Calculations on CoMnSi<sub>2</sub> (space group No. 12) with DFT-HSE06 yield a compression modulus of 262 GPa.

Calculations on L12 Fe<sub>3</sub>Ga (space group No. 221) with DFT-PBEsol yield a compression modulus of 190 GPa.

With PET-OMat-S (machine-learned potential), we obtain for Ru4Pt2CoNiAl8 (space group I4/mmm) a compression modulus of 182 GPa.

With HISS, we obtain for Hf<sub>5</sub>P<sub>8</sub>Sc<sub>3</sub> (space group No. 166) a compression modulus of 139 GPa.

Calculations on Bi<sub>2</sub>MgNi<sub>2</sub>Zr (space group No. 122) with PET-OMat-S (machine-learned potential) yield a compression modulus of 89 GPa.

Calculations on In<sub>4</sub>MgMnSSe<sub>7</sub> (space group No. 8) with PET-OMat-S (machine-learned potential) yield a compression modulus of 51 GPa.

With DFT-PBEsol, we obtain for Ga<sub>4</sub>HgP<sub>4</sub>Se (space group No. 160) a compression modulus of 77 GPa.

Calculations on N<sub>2</sub>O<sub>3</sub>Sc<sub>6</sub> (space group No. 12) with DFT-PBEsol yield a compression modulus of 168 GPa.